AgCd2GaS4 (Pmn21)
functional: BEEF-vdW
formation energy per atom: -0.60 eV atom⁻¹